First-principles data

1. gallium arsenide (GaAs), vacancy–Be complex (V(As)–Be(Ga)), charge -1, spin 1/2, about Cs symmetry, nucleus: Ga with 3 As at 2.51 to 2.64 Å and 1 Ga at 2.85 Å, 3.55 Å from the atom with the most spin, mean of 2 alike: PBEsol on HSE06 geometries (remark: this charge is never the stable one; the isotropic part lacks core polarization) Fermi contact term for ⁶⁹Ga 206 MHz, ⁶⁹Ga anisotropic hyperfine parameter b (A∥ = a + 2b) 6.23 MHz
2. 3C-SiC (F-43m), Pt on C's site, charge +2: PBEsol (partly with r2SCAN force constants) + T-matrix (remark: not checked against measurements; the defect's scattering is probably a little low; a charged defect's resonance can depend on the cell's size; from a small supercell, whose images affect the defect strongly) f_res,min from the phonon scattering phase shifts, sharp or broad resonance 2.5 THz
3. the reaction Cu(Me-amd)* → Cu* + Me-amd* on Al-terminated θ-CuAl2(001) precovered with 6.2 C2H5 per nm², 1.46 nm² cell, Me-amd: N,N'-dimethylacetamidinate: harmonic transition-state theory on optB88-vdW//rev-vdW-DF2 (remark: the same calculation in rev-vdW-DF2 missed its lab check on clean surfaces' barriers; the layer has a lower arrangement that the search missed; the barrier may be far too high, as the path may not begin at the reactant's lowest pose; the saddle has no imaginary mode on a rigid slab; the surface itself rearranges; may be too fast, as any rise to the separated fragments isn't counted) log10 of the reactive sticking coefficient at 300 °C, neglecting site blocking by the layer 0.0
4. reaction IrCp(CO)2* → IrCp(CO)* + CO* on Ir(111) precovered with 1.9 (Cp) per nm², periodic surface cell of 1.61 square nanometres: RPBE//rev-vdW-DF2 (remark: an adsorbate's ring lies on the surface, and has nearly left its metal; the layer has a lower arrangement that the search missed; the top lies below the separated reactants or products) energy barrier for the surface reaction from the adsorbed initial state -0.50 eV